Calculated properties

r2SCAN+rVV10 predicts that Mn2Rh2BiSb in P-4m2, no. 115 has a volume per atom of 19.4 Å³ per atom.
HSE12s gives LiAgIn2SeS3 in P1, no. 1 a me* of 0.22 m₀.
DFT-PBEsol gives Ca3MgRh4N4 in I-42m an enthalpy of formation of -0.56 eV atom⁻¹.
DFT (LDA) predicts that HfGe2TiO8 in Cmm2, no. 35 has a volume per atom of 10.2 Å³ per atom.
DFT-r2SCAN gives WC-type HfS (-1.2% biaxial strain in the (11-20) plane) an electronic DOS in a window of about ±0.2 eV centered on the Fermi energy of 0.063 states/eV per atom, an E(ε) − E(0) of 4.452 meV atom⁻¹ and a ⟨σ∥⟩ (tension positive) of -3.623 GPa.
PET-OMat-S (machine-learned potential) predicts that L12 Pd3Sn in Pm-3m, no. 221 has a lowest ω_opt(Γ) (< 0 if imaginary) of 105.4 cm^-1.
PET-OMAD-S (machine-learned potential) gives CaCdAl4 in F-43m, no. 216 an incompressibility of 58 GPa.
r2SCAN+rVV10 gives Mg2Ge2PBi3 in C2 (+2.25% shear strain between [001] and [010]) (remark: doubtful: the gap is so narrow that the bands may be crossed or inverted) a calculated E_gap of 0.06 eV.
DFT-HSE06 predicts that Sc3Mn2Zn in P4/mmm (remark: doubtful) has a volume per atom of 20.2 Å³ per atom.
DFT-r2SCAN gives Na4AgI5 in Immm, no. 71 a me* of 0.35 m₀.
RS-DDH predicts that Rb2Pt3Se4 in Fmmm has a calculated minimum direct band gap of 2.343 eV.
TM gives TaPt2Cu in I4/mmm, no. 139 an electronic DOS in a window of about ±0.2 eV centered on the Fermi energy of 0.366 states/eV per atom and an average vF of 3.247 10⁵ m/s.